Simulation summary

We ran vdW-DF-cx on orthorhombic InPd₄Sn (No. 65) and found that its near-Fermi-level density of states (DOS, window half-width ≈ 0.2 eV) is 0.396 states/eV per atom.
We ran SevenNet-l3i5 (machine-learned potential) on tetragonal ZnIrY₂ (No. 123) and found that its volume is 21.7 Å3/atom.